Sr3ZnO4 (Amm2), same cell size and shape as Ba3ZnO4; DD-r2SCANH; onset of strong absorption (10 per μm): 4.788 eV; reflectance at 589 nm: 7.168 %; refractive index at 589 nm: 1.731; extinction coefficient at 589 nm: 0.000; refractive index at 193 nm: 1.892; extinction coefficient at 193 nm: 0.282
Ga3BN2Sb2 (Pm); HSE06; computed band gap: 0.00 eV
Cd4MgHgSe4Te2 (Pmm2), P = 3 GPa; r²SCAN; volume: 28.9 Å³ per atom
KNbS3 (Amm2), -2.4% uniaxial deformation along [001]; PET-OMAD-S (machine-learned potential); volume: 22.8 Å³ per atom
ZnCuAg3 (Cm); HSEsol; computed band gap: 0.00 eV
C16H11N3 (P-1), P = 1 GPa; PBE0; computed smallest direct gap: 3.207 eV
Ta4ReTe10 (Cm), +1% biaxial strain in the (001) plane; HISS; density of states within about 0.4 eV of the Fermi level: 0.315 states/eV per atom
FePtF6 (R-3); LDA; density of states within about 0.2 eV of the Fermi level: 0.319 states/eV per atom; spin polarisation near the Fermi level: -99.95 %; largest spin moment on one atom: 3.699 μB